Calculated properties

β-Si3N4(0001) slab with 6.0 NH2 and 6.0 NH surface sites per nm², reaction N-H* + SiH3(NsBu2) → N-SiH3* + HNsBu2 (first ligand exchange; NsBu2 = di-sec-butylamido), in-plane supercell area of 1.50 nm² by r2SCAN+rVV10 -> highest occupied level of the slab (after the step, with any gaseous product gone, relative to vacuum) -4.54 eV, lowest unoccupied level of the slab (after the step, with any gaseous product gone, relative to vacuum) -0.64 eV, change in the cell's outward dipole (after the step, with any gaseous product gone, from the surface before the step) -0.24 e Å